Compound & Space group & Case & Method & Remark & Result \\
\hline
U$_2$RuGa$_8$ & P4/mmm, No. 123 & In-on-Ga substitution (site 2 of 3), with 6.25% indium & PBEsol & not the ground state; doubtful & net spin magnetisation per cell 6.709 μB \\
Zr$_3$GeO$_8$ & I-42m, No. 121 & Sn-on-Zr substitution (8-fold site), site fraction 1/6 & LDA & - & theoretical largest gap near E$_F$ 3.066 eV; theoretical electronic gap between occupied and empty levels 3.066 eV \\
Mo2Ga2C & P63/mmc & - & r2SCAN & - & density of states within about 0.4 eV of the Fermi energy 0.404 states/eV per atom \\
A15 Mo$_3$Si & Pm-3n, No. 223 & Pd-on-Si substitution, with 25% palladium & r2SCAN & - & density of states within about 0.4 eV of the Fermi energy 0.511 states/eV per atom \\